Within PET-OMat-S+D3(BJ) (machine-learned potential), As2S3 (Pnma, #62) (remark: without LO-TO splitting) is found to have an ω_max(Γ) of 387 cm^-1. ordered CdSnS0.5SeTe0.5 (Pmm2, #25) (on the lattice of Sn2Pb2SSe2Te) was studied in r²SCAN (remark: without LO-TO splitting), where its ω_max(Γ) equals 205 cm^-1. Within SG4, ordered Zr0.5Hf0.5GeO4 (Immm, #71) (at 5 GPa) (remark: without LO-TO splitting) is found to have an ω_max(Γ) of 818 cm^-1. Within PBEsol, YCo2BGe (I4mm, #107) (remark: without LO-TO splitting) is found to have an ω_max(Γ) of 506 cm^-1. ordered Cs1.5Rb0.5Te (P-4m2, #115) (-1.5% biaxial strain in the (001) plane) was studied in HSE06 (remark: without LO-TO splitting), where its ω_max(Γ) equals 80 cm^-1. Within HSE06, CuZnAs (P63mc, #186) (+2.4% biaxial strain in the (11-20) plane, other dimensions held) (remark: without LO-TO splitting) is found to have an ω_max(Γ) of 215 cm^-1. ordered AlTe0.5Se0.5 (P-6m2, #187) was studied in r²SCAN+D3(BJ) (remark: without LO-TO splitting), where its ω_max(Γ) equals 455 cm^-1. ZrMoSe3Te (P3m1, #156) was studied in rVV10 (remark: without LO-TO splitting), where its ω_max(Γ) equals 277 cm^-1. Mg4Zn2S4TeSe (Cm, #8) (+3% shear strain between [001] and [010]) was studied in r²SCAN (remark: without LO-TO splitting), where its ω_max(Γ) equals 352 cm^-1. Within PBEsol, ordered In0.6Al0.4P0.6Sb0.4 (R3m, #160) (+0.75% shear strain between [11-20] and [0001]) (remark: without LO-TO splitting) is found to have an ω_max(Γ) of 421 cm^-1. Within PET-OMat-S (machine-learned potential), YInSc2Te2 (P4mm, #99) (+0.8% biaxial strain in the (001) plane) (remark: without LO-TO splitting) is found to have an ω_max(Γ) of 240 cm^-1. H2Mg2O3 (P-3m1, #164) was studied in rVV10 (remark: without LO-TO splitting), where its ω_max(Γ) equals 3711 cm^-1. ordered Sr0.2Ca0.8O (C2/m, #12) was studied in PBEsol (remark: without LO-TO splitting), where its ω_max(Γ) equals 466 cm^-1. Within PBEsol, Ba2ZnGe (Amm2, #38) (remark: without LO-TO splitting) is found to have an ω_max(Γ) of 161 cm^-1. Within PBEsol, Sr2CP2BrI (Cm, #8) (remark: without LO-TO splitting) is found to have an ω_max(Γ) of 1278 cm^-1. Within PBEsol, K3LuBrCl5 (P1, #1) (on the lattice of Rb3LuBrCl5) (remark: without LO-TO splitting) is found to have an ω_max(Γ) of 250 cm^-1.